Calculated properties

With PBE, we obtain for CdO2Zn (space group Pmc2_1, no. 26) (uniaxial strain ε = +1% along [001]) a lattice parameter a of 3.420 Å, a cell length b of 6.026 Å, a c lattice constant of 5.616 Å, a volumetric mass density of 6.020 g/cm^3, an average nearest-neighbour interatomic distance of 2.053 Å and a shortest O–neighbor distance in the first coordination shell of 1.991 Å.

Calculations on HfPtTe4 (space group P2/m, no. 10) (pressure: 2 GPa) with r²SCAN+D3(BJ) yield a longest Te bond length in the first coordination shell of 2.865 Å and a volume change of -5.998 %.

Calculations on GaO2Rb (space group Fd-3m, no. 227) ((001) biaxial strain, ε_∥ = +2%, ε_⊥ = 0) with LDA (remark: doubtful) yield a direction-averaged hole mass m_h (harmonic mean) of 2.002 m0.

With TPSS, we obtain for BrClCoH4O2 (space group Cm, no. 8) (non-spin-polarized) a volume of 13 Å3/atom.

With rVV10, we obtain for VSnAs2Cl2 (space group P2/m) (at 1.5 GPa) a total magnetic moment per atom of 0.1 μB per atom.

With optB88-vdW, we obtain for Ag2S4SnZn (space group I-42m, no. 121) a volume of 24 Å3/atom.

With SevenNet-l3i5 (machine-learned potential), we obtain for Al2GaInN4 (space group Cm, no. 8) (uniaxial strain ε = -2.4% along [010]) a strain energy per atom of 5.352 meV atom⁻¹ and an axial stress under uniaxial loading (tensile positive) of -5.937 GPa.

Calculations on AlB3N4 (space group P3m1, no. 156) (biaxial ε_∥ = -1%, (11-20) plane) with GFN1-xTB (tight binding) yield a strain energy per atom of 3.003 meV atom⁻¹ and an average in-plane stress (tensile positive) of -6.755 GPa.

Calculations on HfO9Sr3Ti2 (space group P4/mmm, no. 123) ((001) biaxial strain, ε_∥ = +2%, ε_⊥ = 0) with PBE yield a strain energy per atom of 11.90 meV atom⁻¹ and an average in-plane stress (tensile positive) of 7.187 GPa.

With LDA, we obtain for BiGeSbSe4 (space group R3m, no. 160) an enthalpy of formation of -0.3 eV per atom.

With r²SCAN, we obtain for HfO6Pb2Zr (space group Pmm2, no. 25) (biaxial ε_∥ = +1%, (001) plane) a lattice parameter a of 4.165 Å, a cell length b of 8.335 Å, a c lattice constant of 4.189 Å, a volumetric mass density of 8.906 g/cm^3, an average nearest-neighbour interatomic distance of 2.143 Å and a shortest Zr–neighbor distance in the first coordination shell of 1.982 Å.

Calculations on GeN8Si5 (space group Pm, no. 6) (uniaxial strain ε = +2% along [010]) with r²SCAN (remark: doubtful: two programs disagree under PBEsol) yield a strain energy per atom of 6.803 meV atom⁻¹.